compound; symmetry; theory; remark; magnetic moment [μB/atom]; experimental value
rhombohedral Ni₃InGaSe₂; R3̄m; r²SCAN; the magnetic order is undecided; 0.05; -
monoclinic LiLu₅Se₈; Cm; r2SCAN+rVV10; -; 0.00; -
6H-PbI₂; -; r2SCAN+rVV10; -; 0.00; -
rhombohedral Fe₅HfS₈; R3̄m; r²SCAN; -; 0.15; -
rhombohedral HgAsP; R3; r2SCAN+rVV10; -; 0.00; -
Cr2VO3(OH)3; Cm; r2SCAN+U+rVV10; -; 0.00; -
monoclinic MgTi₂V₂N₅; Pm; r²SCAN; -; 0.00; -
NaMo2O4; P-1; r2SCAN+rVV10; -; 0.00; -
trigonal V₄Ir₂CN; P3̄m1; r²SCAN; -; 0.00; -
orthorhombic ordered Mg₀.₅Zn₀.₅Te; Pna2₁; r2SCAN+rVV10; -; 0.00; -
trigonal Ag₂TeCl₆; P3̄1m; r2SCAN+rVV10; -; 0.00; -
hexagonal Sr₃Zn₅Al; P6̄2m; r²SCAN; -; 0.00; -
tetragonal LiBF₄; I4₁/amd; GGA-PBE; -; 0.00; -
trigonal Ba₂CoPtO₆; P3̄m1; r²SCAN; the magnetic order is undecided; 0.10; -
triclinic Cs₂NiTcO₆; P1̄; r2SCAN+U; the magnetic order is undecided; 0.10; -
rock salt AgI; -; r2SCAN+rVV10; -; 0.00; -
monoclinic InSb; C2/m; r²SCAN; -; 0.00; -
trigonal Ni₂SiO₄; P3̄; r2SCAN+U; the magnetic order is undecided; 0.00; -
tetragonal SiAsH; I4̄; r2SCAN+rVV10; -; 0.00; -
rhombohedral V₂WMo₆Zn; R3̄m; GGA-PBE; -; 0.00; -
GdMoB2; Pnma; r²SCAN; -; 1.81; -
rock salt TiO; -; GGA-PBE; -; 0.00; -
BiCrO3; C2; r2SCAN+U; -; 0.50; BiCrO3 (C2/c): saturation moment per atom 0.01 μB (in a saturating field, approximate weak net moment of antiferromagnet, below 120 K)
tetragonal LiFeO₂; P4̄m2; GGA-PBE; -; 0.00; -
monoclinic NaFe₂O₃F; Cm; r²SCAN; -; 0.00; -
orthorhombic RbLuZnSe₃; Cmcm; r²SCAN; -; 0.00; -
orthorhombic YReOs₂B₂; Cmmm; BEEF-vdW; -; 0.00; -
trigonal ZrO₂; P3̄m1; HSE06+D3; -; 0.00; -
orthorhombic InSbS₃; Pnma; r2SCAN+rVV10; -; 0.00; -
cubic SBr₄; P2₁3; r2SCAN+rVV10; -; 0.00; -
tetragonal Ta₂Si₃Te; P4/nmm; r2SCAN+rVV10; -; 0.00; -
orthorhombic Pb₃ZrF₁₀; Cmcm; PBE0; -; 0.00; -